Sn2ZrS2Se4 (C2/m), under 0.5 GPa; HISS; calculated min. direct gap 1.650 eV
AlRb2F6 (P-3m1); HSE06; calculated energy gap 0.0 eV